DFT results

Task: estimate the transition-state theory on r2SCAN+rVV10 result for the reaction O-SiH2(NEt2)* + H2O + H2O → O-SiH2(OH)* + HNEt2 + H2O (co-reactant's ligand exchange; following O-H* + SiH2(NEt2)2 → O-SiH2(NEt2)* + HNEt2; the grafted Si is bonded to one O of the surface) on low-cristobalite SiO2(101) with 4.9 single silanol groups per square nanometre (cell cross-section 1.63 nm² parallel to the surface) (remark: this method missed its lab check on barriers; a higher saddle may lie on the way).
Answer: base-10 logarithm of the rate constant (s⁻¹) at 100 °C, with the adsorbed state as the initial state -0.2, base-10 logarithm of the rate constant (s⁻¹) at 200 °C, with the adsorbed state as the initial state 2.1, base-10 logarithm of the rate constant (s⁻¹) at 300 °C, with the adsorbed state as the initial state 3.6 and base-10 logarithm of the rate constant (s⁻¹) at 400 °C, with the adsorbed state as the initial state 4.7

Q: What does transition-state theory on r2SCAN+rVV10 give for the reaction Si4H10(g) → Si2H5* + Si2H5* (dissociative adsorption) at the two atoms of one dimer (bare Si and bare Si) on otherwise H-covered Si(001)-2×1 (2.36 nm² cell) (remark: this method missed its lab check on barriers; a lower path may exist)?
A: The base-10 logarithm of the rate constant (s⁻¹) at 800 °C, with the adsorbed state as the initial state is 9.6 and the base-10 logarithm of the rate constant (s⁻¹) at 1000 °C, with the adsorbed state as the initial state is 10.2.

Task: estimate the transition-state theory on rev-vdW-DF2//r2SCAN+rVV10 result for the reaction SiH2Cl* → SiHCl* + H* (decomposition of an adsorbed fragment; the group's H moves to a surface Si atom that is three or more bonds from its site, and its Si atom bonds to a surface Si atom that is two bonds from its site) at the two atoms of one dimer (Si-SiH2Cl and Si-Cl) on otherwise clean Si(001)-2×1, with one Ge atom just under the site (2.36 nm² cell) (remark: r2SCAN+rVV10 missed its lab check on barriers; a bare dimer is flat rather than buckled in some state; a lower path may exist; a spin crossing wasn't calculated; its electronic state is in doubt).
Answer: log10 k (k in s⁻¹) at 400 °C 5.5, log10 k (k in s⁻¹) at 600 °C 7.2, log10 k (k in s⁻¹) at 800 °C 8.2 and log10 k (k in s⁻¹) at 1000 °C 9.0